crystal	symmetry	system	method	remark	formation energy [eV]
TiWMn<sub>4</sub>	F-43m, cubic	neutral titanium vacancy, 24-atom cell, μ<sub>i</sub> = μ<sub>i</sub>(pure element)	PBEsol	-	3.97
barium metatantalate	P4/mmm, tetragonal	neutral oxygen vacancy (4-fold site), 36-atom cell, μ<sub>i</sub> = μ<sub>i</sub>(pure element)	MS-PBEl	doubtful: it includes the strain energy of another functional's geometry	5.99
plutonium(III) oxysulfide	P-3m1, trigonal	neutral oxygen vacancy, 30-atom cell, μ<sub>i</sub> = μ<sub>i</sub>(pure element)	PBEsol	doubtful	5.20
Sr2RuFeO6	C2/m	neutral Sr vacancy, 40-atom cell, from the pure elements	r2SCAN+rVV10	doubtful: it includes the strain energy of another functional's geometry	8.92
Mg2InAl3O8	C2/m	neutral O vacancy (next to 1 Al), 28-atom cell, from the pure elements	SCAN+rVV10	doubtful: it includes the strain energy of another functional's geometry	5.78
hafnium zirconate	I4<sub>1</sub>/amd, tetragonal	neutral zirconium vacancy, 24-atom cell, μ<sub>i</sub> = μ<sub>i</sub>(pure element)	PBEsol	doubtful	16.20
Gd<sub>2</sub>CuS<sub>2</sub>Te<sub>2</sub>O<sub>14</sub>	P-1, triclinic	neutral oxygen vacancy (site 7 of 7), 42-atom cell, μ<sub>i</sub> = μ<sub>i</sub>(pure element)	PBEsol	-	2.94
WMoSSe<sub>3</sub>	-	neutral selenium vacancy (site 1 of 3) in a sheet, 36-atom cell, μ<sub>i</sub> = μ<sub>i</sub>(pure element)	optB88-vdW	doubtful: it includes the strain energy of another functional's geometry	2.12